DFT results

BEEF-vdW predicts that HfTi3Co2Au2 (Cm) (remark: doubtful: it includes the strain energy of another functional's geometry) has an E_mix (ref. Hf2CoAu and Ti2CoAu, both P21/m) of 17.73 meV atom⁻¹.